Computed values

We ran r²SCAN+rVV10 on RaSr₅Te₆ (space group C2/m) and found that its mean atomic volume is 38.7 Å³ per atom.
When C7H8N2O8 (space group P-1) is calculated with r²SCAN+rVV10 shifted to the HSE06 gap, the index of refraction at 589 nm along a principal axis tilted 53° from a is 1.52, the index of refraction at 589 nm along a principal axis tilted 38° from a is 1.81 and the RI at 589 nm (36° from the c axis) is 1.91.